DFT results

When Zr4S3SeTe4 (P3m1) is calculated with LDA, the calculated band gap is 0.00 eV. We ran HSE06 on orthorhombic Si4C3Ge (No. 25) and found that its cell volume per atom is 12.3 Å³ per atom. We ran LAK on AgNbMoAl (P4mm) and found that its electronic density of states near the Fermi level (within about 0.2 eV) is 0.771 states/eV per atom and its mean Fermi velocity ⟨v_F⟩ is 3.170 10⁵ m/s. When tetragonal InRu2Al3 (No. 123) is calculated with LDA, the electronic density of states near the Fermi level (within about 0.2 eV) is 0.284 states/eV per atom. When tetragonal Li2CaTiO4 (No. 121) is calculated with PBEsol+D3(BJ), the direction-averaged hole mass m_h (harmonic mean) is 2.782 mₑ, the modulus of rigidity (Hill average) is 36.17 GPa, the Hill Young's modulus E_H is 96.22 GPa, the C11 is 238.6 GPa and the C12 is 55.43 GPa. We ran PBEsol on VTa2 (P-3m1) and found that its cell volume per atom is 16.2 Å³ per atom. We ran PBEsol on tetragonal SrCuIn2Ge (No. 107) and found that its bulk modulus is 60 GPa. When monoclinic In6SbPTe4 (No. 12) is calculated with r2SCAN, the E_form is -0.30 eV atom⁻¹. When tetragonal Sr2MgCrO6 (No. 87) is calculated with HSE06 (remark: doubtful), the cell volume per atom is 11.4 Å³ per atom. We ran PBEsol on Pd2Cd3 (P-3m1) and found that its C33 is 191.6 GPa, its C44 is 17.22 GPa, its isotropic Poisson ratio (VRH) is 0.390, its longitudinal wave speed c_L in a polycrystal is 3.745 km/s, its aggregate shear-wave velocity V_S is 1.593 km/s and its elastic-constant Debye temperature T_D is 200.4 K. When VSn (P6/mmm) is calculated with PBEsol+SOC, the electronic density of states near the Fermi level (within about 0.2 eV) is 0.874 states/eV per atom. When orthorhombic Ni3Zn2Al (No. 65) is calculated with PBEsol, the bulk modulus is 173 GPa.